formula; case; functional; remark; result
amorphous InGaZn₄O₇ with an amorphous Al₂O₃ overlayer; "O vacancy (charge +2; 2.2 Å into the amorphous InGaZn4O7 from the interface; nearest its centre are Zn at 2.4 Å, Zn at 2.4 Å and Zn at 2.5 Å) in a stack"; PBEsol on HSE06 geometries; "atoms' shifts narrowly missed their lab check; one small model of the interface"; "initial-state Zn 2p core-electron binding energy shift (ΔCEBE) induced by the defect on one atom lying 2.4 Å from its centre, the lower in value of 2 classes at that radius 1.24 eV; initial-state Zn 2p BE shift due to the defect for the atom with the higher of 2 distinct values 2.4 Å from its center 1.35 eV; initial-state Zn 2p XPS shift produced by the defect at a single atomic site 2.5 Å from its center 1.44 eV; initial-state Zn 2p XPS shift produced by the defect at a single atomic site 2.6 Å from its center 1.34 eV; initial-state O 1s XPS shift produced by the defect at a single atomic site 2.6 Å from its center 1.04 eV; initial-state O 1s XPS shift produced by the defect at a single atomic site 2.7 Å from its center 0.98 eV"
amorphous InGaZnO₄ with an amorphous SiO₂ overlayer; "O vacancy with added Cl (charge +1; 3.3 Å into the amorphous InGaZnO4 from the interface; nearest its centre are Cl at 0.0 Å, Zn at 2.4 Å and Ga at 2.4 Å) in a stack"; PBEsol on HSE06 geometries; "atoms' shifts narrowly missed their lab check; one small model of the interface; includes a wider rearrangement of the stack"; "initial-state Zn 2p XPS shift produced by the defect at a single atomic site 2.4 Å from its center 0.69 eV; initial-state Ga 2p XPS shift produced by the defect at a single atomic site 2.4 Å from its center 0.62 eV; initial-state In 3d XPS shift produced by the defect at a single atomic site 2.5 Å from its center 0.22 eV; initial-state O 1s XPS shift produced by the defect at a single atomic site 2.6 Å from its center 0.61 eV; initial-state O 1s XPS shift produced by the defect at a single atomic site 2.7 Å from its center 0.43 eV; initial-state O 1s XPS shift produced by the defect at a single atomic site 2.9 Å from its center 0.45 eV"